Q: What does GGA-PBE give for lithium manganese(III) oxide (P2/c) (remark: doubtful: the differences between the cells may be largely numerical noise or rounding)?
A: The mean electron mass is 1.65 electron masses.